First-principles data

At the transition-state theory on ωB97M-V//r²SCAN+rVV10 level, MoO2Cl2 adsorbed on a full inhibitor layer of HCOOH (bound by HCOOH + OH* → CHO2* + H2O; 4.1 per nm²), less one molecule per cell, on amorphous SiO2 with 4.1 OH per 100 Å² of surface (1.45 nm² periodic slab, gas held at 10 Pa) (remark: not checked against measurements; one patch of a glass that a learned potential made; the slab has a lower form; with estimated vibrations) shows a log10 of the equilibrium fractional coverage by the intact molecule, ignoring reactions (400 °C) of -6.0.